compound  space group  theory  bulk elastic modulus [GPa]  experiment
monoclinic AgBS$_2$  #4  GGA-PBEsol  45  -
cubic Cs$_2$O$_6$RuSr  #225  PET-OMat-S (machine-learned potential)  69  -
tetragonal Hf$_2$NiRh  #123  r²SCAN  174  -
orthorhombic HgMg$_3$O$_4$  #47  DFT-LDA  163  -
BaPd2P2  I4/mmm  GGA-PBEsol  69  -
tetragonal AgAl$_2$YZn  #107  HSE  85  -
tetragonal Ga$_2$SeSi  #122  PET-OMAD-S+D3(BJ) (machine-learned potential)  65  -
Li4CaSb2  R-3m  PET-OMAD-S (machine-learned potential)  32  -
tetragonal GaSb$_4$Y$_2$  #115  PET-OMAD-S (machine-learned potential)  58  -
Ti2VC2Si  P3m1  PET-MAD-S 1.6 (machine-learned potential)  183  -
Mg2InN  P63/mmc  PET-MAD-S 1.6 (machine-learned potential)  67  -
orthorhombic AgLi$_2$PS$_2$Se$_2$  #42  GGA-PBEsol  39  -
hexagonal Hf$_2$InN  #194  GGA-PBEsol  157  -
trigonal As$_2$C$_2$HfTi$_3$  #156  GGA-PBEsol  180  -
hexagonal HfPtZn$_4$  #191  MACE-MPA-0 (machine-learned potential)  126  -
fluorite-type PtSn$_2$  -  r²SCAN  107  -
rhombohedral AlGa$_5$InSb$_7$  #160  PET-OMat-S (machine-learned potential)  43  -
tetragonal Cu$_2$RuW  #119  PET-OMat-S (machine-learned potential)  230  -
Cd3Cu  Pmm2  PET-OMAD-S (machine-learned potential)  84  -
orthorhombic HfPtZn  #63  HSE  167  -
zinc-blende GaN  -  GGA-PBEsol  188  GaN (wurtzite, P63mc): bulk modulus 210 GPa (Brillouin scattering)
Zn7Se6Te  R3m  GGA-PBEsol  62  -
hexagonal AgZn$_5$  #189  HISS  90  -
hexagonal Cu$_2$Sn$_2$YZr  #187  PET-MAD-S 1.6 (machine-learned potential)  86  -
CaPbTi2O6  Amm2  GGA-PBEsol  81  -
orthorhombic In$_3$PSb$_2$  #44  DFT-LDA  53  -
MnW3V8  P-4m2  SevenNet-0 (machine-learned potential)  214  -
rhombohedral IrLiO$_2$  #166  BEEF-vdW  117  -
trigonal BaHfO$_8$Sb$_2$  #164  SevenNet-0 (machine-learned potential)  50  -
tetragonal AuTa$_4$  #87  GGA-PBEsol  210  -
rhombohedral C$_4$NbTi$_7$  #160  HSE  159  -
orthorhombic CuMo$_2$Nb  #40  PET-OMAD-S (machine-learned potential)  200  -